{"formula": "ferroelectric HfO2 (space group Pca2_1) with yttrium on 12.5% of the cation sites filling contiguous a-normal cation layers in succession and compensated by vacancies on 3.12% of the oxygen sites", "case": "Hf28Y4O62 supercell, cell shape and volume relaxed to zero stress", "xc": "r2SCAN meta-GGA", "remark": "not checked against measurements", "calculated Eg (counting any defect levels) [eV]": 4.47}